Compound & Case & Functional & Remark & C_Q (e²qQ/h) of ¹¹⁵In [MHz] \\
\hline
a-InGaZnO$_{4}$ cooled at a rate of 270 × 10¹² K/s & In atom (bonded to 5 O at 2.02 to 2.46 Å), pristine, quenched model 4 & HSE06 on r2SCAN geometries & such values missed their lab check, which had only other elements; a learned potential made the glass & 330 \\